{"formula": "non-crystalline InGaZnO4", "case": "Ga atom (with a share of the trapped electrons; neighbours O at 1.89 and 1.95 Å; H at 1.62 Å; nearest metal In at 2.61 Å; 1.59 Å from the defect) at an O vacancy holding one H (charge -1; as H on metal; the missing O was bonded to 1 In, 1 Ga and 1 Zn; nearest metals In at 1.5 Å, Ga at 1.6 Å, Ga at 2.6 Å, Ga at 3.5 Å and Ga at 3.6 Å)", "xc": "r²SCAN", "remark": "not checked against measurements; a learned potential made the glass; the structure isn't a minimum in HSE06; metals trap two of the electrons, and in HSE06 such forms are almost never as stable as charge +1; without the cell's charged background, about 0.2 eV higher per unit of positive charge; with the core hole its sign may differ", "initial-state gallium 1s core-electron binding energy minus its mean value in the film without defects [eV]": 0.05, "initial-state ΔBE(Ga 1s) vs. the same atom without the defect [eV]": 0.22}